Q: What does r2SCAN give for ZrNb2C3 (Immm)?
A: The density of electronic states g(E) within roughly 0.2 eV on either side of the Fermi level is 0.306 states/eV per atom.

Task: estimate the HSE06 result for a (10-11) slab of PtAg (t_film ≈ 9 Å, surface ∥ parent {20-21}_hex, Au replacing the outermost Ag).
Answer: density of electronic states g(E) within roughly 0.2 eV on either side of the Fermi level 0.537 states/eV per atom

Task: estimate the HSE06 result for a (100) slab of YTiNbIr2 (I-4m2) (6.5 Å thin film).
Answer: density of electronic states g(E) within roughly 0.2 eV on either side of the Fermi level 0.701 states/eV per atom

Task: estimate the vdW-DF result for a (010) slab of Y2IrNi (P2_1/m) (8.1 Å thin film).
Answer: density of electronic states g(E) within roughly 0.2 eV on either side of the Fermi level 0.644 states/eV per atom

Q: What does r2SCAN+rVV10 give for a (100) slab of ordered Zr0.25Ti0.75N (I4/mmm) (6.5 Å thin film)?
A: The density of electronic states g(E) within roughly 0.2 eV on either side of the Fermi level is 0.366 states/eV per atom.

Task: estimate the r2SCAN result for a (11-20) slab of Co3Ni2Ag (P-6m2) (7.6 Å thin film).
Answer: density of electronic states g(E) within roughly 0.2 eV on either side of the Fermi level 0.828 states/eV per atom, spin polarisation near the Fermi level -63.33 % and highest spin magnetic moment among all atomic sites 2.131 μ_B

Q: What does LDA give for a (11-20) slab of Zr3N2 (R3m) (9.6 Å thin film)?
A: The density of electronic states g(E) within roughly 0.2 eV on either side of the Fermi level is 0.809 states/eV per atom.

Q: What does LDA give for a (110) slab of AuPb3 (I-42m) (8.5 Å thin film) (remark: doubtful)?
A: The density of electronic states g(E) within roughly 0.2 eV on either side of the Fermi level is 0.585 states/eV per atom.

Task: estimate the MGGAC result for a (110) slab of Ti5Ru4Al (P4/mmm) (8.7 Å thin film).
Answer: density of electronic states g(E) within roughly 0.2 eV on either side of the Fermi level 0.662 states/eV per atom

Task: estimate the r2SCAN result for a (110) slab of Zr4MnRh3 (P4/mmm) (4.6 Å thin film) (remark: doubtful).
Answer: density of electronic states g(E) within roughly 0.2 eV on either side of the Fermi level 0.893 states/eV per atom

Q: What does r2SCAN+SOC give for a (11-20) slab of SrPt2Si (P6_222) (10.3 Å thin film)?
A: The density of electronic states g(E) within roughly 0.2 eV on either side of the Fermi level is 0.319 states/eV per atom.

Task: estimate the r2SCAN result for W2ReS4Se2 (Cm).
Answer: density of electronic states g(E) within roughly 0.2 eV on either side of the Fermi level 0.490 states/eV per atom

Q: What does MVS give for a (110) slab of ordered PdIn0.5Ga0.5 (P4/mmm) (4.3 Å thin film)?
A: The density of electronic states g(E) within roughly 0.2 eV on either side of the Fermi level is 0.448 states/eV per atom.

Task: estimate the r2SCAN result for a (100) slab of Ba3Pt7Ga2 (C2/m) (9.2 Å thin film).
Answer: density of electronic states g(E) within roughly 0.2 eV on either side of the Fermi level 0.423 states/eV per atom

Task: estimate the LDA result for GaAl2PAs2 (Immm).
Answer: density of electronic states g(E) within roughly 0.2 eV on either side of the Fermi level 0.430 states/eV per atom

Task: estimate the BEEF-vdW result for the (100) surface of ReGa3 (P42/mnm) (16.2 Å film).
Answer: density of electronic states g(E) within roughly 0.2 eV on either side of the Fermi level 0.494 states/eV per atom